Calculated properties

formula & space group & theory & result \\
\hline
LaSbO$_{4}$ & I4$_{1}$/a & SevenNet-l3i5 (machine-learned potential) & Hill shear modulus 24.38 GPa; VRH-averaged elastic modulus E 68.21 GPa; c$_{11}$ 184.4 GPa; c$_{12}$ 112.1 GPa; c$_{13}$ 70.13 GPa; c$_{33}$ 155.2 GPa \\
Na4OBrI & I4mm & GGA-PBEsol & Hill shear modulus 13.01 GPa; VRH-averaged elastic modulus E 33.06 GPa; c$_{11}$ 49.19 GPa; c$_{12}$ 13.29 GPa; c$_{13}$ 12.89 GPa \\
K$_{7}$NaSe$_{4}$ & P$\bar{4}$3m & GGA-PBEsol & Hill shear modulus 8.00 GPa; VRH-averaged elastic modulus E 20.92 GPa; maximum zone-centre vibrational frequency of the computational cell 158.5 cm-1; mixing energy relative to Na$_{2}$Se and K$_{2}$Se in the Fm$\bar{3}$m structure 15.63 meV atom⁻¹; VRH Poisson's ratio 0.307; longitudinal wave speed c$_{L}$ in a polycrystal 3.469 km/s \\
Mg$_{2}$CdBN$_{3}$ & P6$_{3}$/mmc & GGA-PBEsol & Hill shear modulus 26.10 GPa; VRH-averaged elastic modulus E 72.29 GPa; c$_{11}$ 145.9 GPa; c$_{12}$ 110.6 GPa; c$_{13}$ 49.55 GPa; c$_{33}$ 229.4 GPa \\
BaCaAu$_{2}$P$_{2}$ & P$\bar{3}$m1 & GGA-PBEsol & Hill shear modulus 39.90 GPa; VRH-averaged elastic modulus E 101.1 GPa; c$_{11}$ 158.8 GPa; c$_{12}$ 55.81 GPa; c$_{13}$ 42.42 GPa; c$_{33}$ 86.74 GPa \\
SrIr$_{2}$In$_{2}$ & I4/mmm & PET-OMat-S (machine-learned potential) & Hill shear modulus 24.44 GPa; VRH-averaged elastic modulus E 67.56 GPa; c$_{11}$ 135.1 GPa; c$_{12}$ 53.22 GPa; c$_{13}$ 88.18 GPa; c$_{33}$ 152.5 GPa \\
Ca$_{2}$MgTeO$_{6}$ & C2/m & GGA-PBEsol & Hill shear modulus 68.99 GPa; VRH-averaged elastic modulus E 176.7 GPa; VRH Poisson's ratio 0.281; longitudinal wave speed c$_{L}$ in a polycrystal 6.979 km/s; polycrystalline transverse sound velocity 3.854 km/s \\
Mg$_{4}$ZnS$_{3}$Se$_{2}$ & Cm & MACE-MPA-0 (machine-learned potential) & Hill shear modulus 20.01 GPa; VRH-averaged elastic modulus E 53.44 GPa; maximum zone-centre vibrational frequency of the computational cell 335.4 cm-1; mixing energy relative to Zn$_{5}$S$_{3}$Se$_{2}$ and Mg$_{5}$S$_{3}$Se$_{2}$ in the Cm structure 11.40 meV atom⁻¹; VRH Poisson's ratio 0.336; longitudinal wave speed c$_{L}$ in a polycrystal 5.310 km/s \\
Mg$_{4}$S$_{2}$SeTe & Cm & PET-OMAD-S (machine-learned potential) & Hill shear modulus 39.54 GPa; VRH-averaged elastic modulus E 97.71 GPa; VRH Poisson's ratio 0.236; longitudinal wave speed c$_{L}$ in a polycrystal 5.496 km/s; polycrystalline transverse sound velocity 3.232 km/s; elastic-constant Debye temperature T$_{D}$ 391.8 K \\
BaZnAuGa$_{2}$ & Imm2 & PET-OMat-S (machine-learned potential) & Hill shear modulus 20.13 GPa; VRH-averaged elastic modulus E 53.38 GPa; VRH Poisson's ratio 0.326; longitudinal wave speed c$_{L}$ in a polycrystal 3.182 km/s; polycrystalline transverse sound velocity 1.618 km/s; elastic-constant Debye temperature T$_{D}$ 189.1 K \\
TiSi$_{3}$C$_{4}$ & P3m1 & PET-OMAD-S (machine-learned potential) & Hill shear modulus 105.1 GPa; VRH-averaged elastic modulus E 267.1 GPa; c$_{11}$ 391.9 GPa; c$_{12}$ 108.9 GPa; c$_{13}$ 80.58 GPa; c$_{33}$ 427.0 GPa \\
Ga$_{5}$P$_{4}$As & I$\bar{4}$m2 & GFN1-xTB (tight binding) & Hill shear modulus 36.96 GPa; VRH-averaged elastic modulus E 93.58 GPa; c$_{11}$ 122.3 GPa; c$_{12}$ 28.61 GPa; c$_{13}$ 49.12 GPa; c$_{33}$ 101.3 GPa \\
InSi$_{2}$ & R$\bar{3}$m & MACE-MPA-0 (machine-learned potential) & Hill shear modulus 11.03 GPa; VRH-averaged elastic modulus E 30.21 GPa; c$_{11}$ 86.89 GPa; c$_{12}$ 30.62 GPa; c$_{13}$ 17.71 GPa; c$_{33}$ 53.42 GPa \\
K2PbSnP2 & P3m1 & PET-OMat-S (machine-learned potential) & Hill shear modulus 14.59 GPa; VRH-averaged elastic modulus E 36.25 GPa; c$_{11}$ 51.39 GPa; c$_{12}$ 17.26 GPa; c$_{13}$ 11.16 GPa; c$_{33}$ 34.59 GPa \\
Mg$_{3}$AuZn$_{2}$ & P4/mmm & PET-MAD-S 1.6 (machine-learned potential) & Hill shear modulus 28.81 GPa; VRH-averaged elastic modulus E 74.80 GPa; c$_{11}$ 75.61 GPa; c$_{12}$ 57.57 GPa; c$_{13}$ 52.57 GPa; c$_{33}$ 79.29 GPa \\
GaAlSeS & P3m1 & PET-OMAD-S+D3(BJ) (machine-learned potential) & Hill shear modulus 19.45 GPa; VRH-averaged elastic modulus E 50.13 GPa; c$_{11}$ 103.6 GPa; c$_{12}$ 31.98 GPa; c$_{13}$ 20.80 GPa; c$_{33}$ 41.32 GPa \\